crystal	method	result
rhombohedral MgCN2(01-12) on orthorhombic Zn2SnO4(101) [spinel (111)]	r2SCAN+rVV10 with HSE06 band edges	valence band offset ΔEv (positive if lower in Zn2SnO4) 1.19 eV; conduction band offset ΔEc (positive if lower in Zn2SnO4) 3.40 eV
orthorhombic CaTiO3(100) on cubic Y2O3(110)	r2SCAN+rVV10 with HSE06 band edges	valence band offset ΔEv (positive if lower in Y2O3) -1.02 eV; conduction band offset ΔEc (positive if lower in Y2O3) -2.78 eV
tetragonal GeO2(100) on TiO2(110) [P42/mnm], fit 3	r2SCAN+rVV10 with HSE06 band edges	valence band offset ΔEv (positive if lower in TiO2) -0.686 eV; conduction band offset ΔEc (positive if lower in TiO2) -0.311 eV
orthorhombic YAlO3(100) on orthorhombic Si2N2O(110)	r2SCAN+rVV10 with HSE06 band edges	valence band offset ΔEv (positive if lower in Si2N2O) -0.474 eV; conduction band offset ΔEc (positive if lower in Si2N2O) 0.231 eV
P63mc ZnO(11-20) on Pna21 CdP2(110), fit 2	r2SCAN+rVV10 with HSE06 band edges	valence band offset ΔEv (positive if lower in CdP2) -1.52 eV; conduction band offset ΔEc (positive if lower in CdP2) -1.11 eV
Fd-3m MgAl2O4(100) on Pbcm CaNb2O4(100), fit 2	r2SCAN+rVV10 with HSE06 band edges	valence band offset ΔEv (positive if lower in CaNb2O4) -5.09 eV; conduction band offset ΔEc (positive if lower in CaNb2O4) 0.0856 eV
Pnnm OsP2(010) on Cmcm MgTi2O5(001)	r2SCAN+rVV10 with HSE06 band edges	valence band offset ΔEv (positive if lower in MgTi2O5) 1.73 eV; conduction band offset ΔEc (positive if lower in MgTi2O5) -1.34 eV
cubic LiBr(100) on cubic SrN2O6(100)	r2SCAN+rVV10 with HSE06 band edges	valence band offset ΔEv (positive if lower in SrN2O6) 2.18 eV; conduction band offset ΔEc (positive if lower in SrN2O6) 2.54 eV
cubic BeSe(110) on brownmillerite-type Ca2Al2O5(010)	r2SCAN+rVV10 with HSE06 band edges	valence band offset ΔEv (positive if lower in Ca2Al2O5) 2.19 eV; conduction band offset ΔEc (positive if lower in Ca2Al2O5) 0.236 eV
Fm-3m KCl(110) on F-43m GaP(110)	r2SCAN+rVV10 with HSE06 band edges	valence band offset ΔEv (positive if lower in GaP) -2.64 eV; conduction band offset ΔEc (positive if lower in GaP) 1.74 eV
orthorhombic BaH2(100) on cubic AlAs(110)	r2SCAN+rVV10 with HSE06 band edges	valence band offset ΔEv (positive if lower in AlAs) -1.30 eV; conduction band offset ΔEc (positive if lower in AlAs) 0.606 eV
cubic LiBr(100) on trigonal AgScSe2(10-10), fit 3	r2SCAN+rVV10 with HSE06 band edges	valence band offset ΔEv (positive if lower in AgScSe2) -2.36 eV; conduction band offset ΔEc (positive if lower in AgScSe2) 2.42 eV